{"compound": "IrS4", "space_group": "C2/m", "method": "r2SCAN", "formation enthalpy [eV/atom]": -0.23}
{"compound": "titanium tritelluride", "space_group": "P21/m, #11", "method": "optB86b-vdW", "formation enthalpy [eV/atom]": -0.51}
{"compound": "In3PTe2Se", "space_group": "Pmn21, #31", "method": "r²SCAN+rVV10", "formation enthalpy [eV/atom]": -0.44}
{"compound": "LiCo3Ga4", "space_group": "Pmmm, #47", "method": "r2SCAN", "formation enthalpy [eV/atom]": -0.18}
{"compound": "Pb5Ti5O14", "space_group": "P1, #1", "method": "PBEsol", "formation enthalpy [eV/atom]": -2.27}
{"compound": "SrGdRh4", "space_group": "F-43m, #216", "method": "r2SCAN", "formation enthalpy [eV/atom]": -0.50}
{"compound": "HgGeB4C16N16", "space_group": "P-3m1, #164", "method": "HSE06+D3", "formation enthalpy [eV/atom]": 0.40}
{"compound": "Ca6Sn2O", "space_group": "Fm-3m, #225", "method": "r²SCAN+rVV10", "formation enthalpy [eV/atom]": -1.26}
{"compound": "GdNi7O12", "space_group": "Im-3, #204", "method": "r²SCAN+U", "formation enthalpy [eV/atom]": -1.30}
{"compound": "LaUO4", "space_group": "R-3m", "method": "r2SCAN", "formation enthalpy [eV/atom]": -3.75}
{"compound": "BaCa2Pt", "space_group": "Cmcm, #63", "method": "r²SCAN+rVV10", "formation enthalpy [eV/atom]": -0.55}
{"compound": "La3TeS2", "space_group": "P-3m1, #164", "method": "r2SCAN", "formation enthalpy [eV/atom]": -2.22}
{"compound": "Ag8In8Te7Se8Cl", "space_group": "C2, #5", "method": "HSEsol", "formation enthalpy [eV/atom]": -0.42}
{"compound": "Ag16GaAl15Se8S24", "space_group": "P1", "method": "r²SCANh", "formation enthalpy [eV/atom]": -0.89}
{"compound": "OsMo7S16", "space_group": "Amm2, #38", "method": "r²SCAN+rVV10", "formation enthalpy [eV/atom]": -0.85}
{"compound": "Ti5VIr6", "space_group": "Immm, #71", "method": "r2SCAN", "formation enthalpy [eV/atom]": -0.92}
{"compound": "Cs(NO3)2", "space_group": "C2/c", "method": "r2SCAN", "formation enthalpy [eV/atom]": -0.61}
{"compound": "Ti6AuGa", "space_group": "Pm-3, #200", "method": "r²SCAN+rVV10", "formation enthalpy [eV/atom]": -0.37}
{"compound": "KAgZrS3", "space_group": "Cmcm, #63", "method": "r2SCAN", "formation enthalpy [eV/atom]": -1.34}
{"compound": "Ca4Zr4TiGe7O28", "space_group": "P1, #1", "method": "r2SCAN", "formation enthalpy [eV/atom]": -2.77}
{"compound": "FeNi4Pt4", "space_group": "I4/mmm, #139", "method": "r2SCAN", "formation enthalpy [eV/atom]": -0.20}
{"compound": "ScRuAl", "space_group": "P4/nmm", "method": "r2SCAN", "formation enthalpy [eV/atom]": -0.63}
{"compound": "C15 LaRu2", "method": "PBEsol", "formation enthalpy [eV/atom]": -0.06}
{"compound": "Ba2Ge5Si3O18", "space_group": "P-6, #174", "method": "r2SCAN", "formation enthalpy [eV/atom]": -2.47}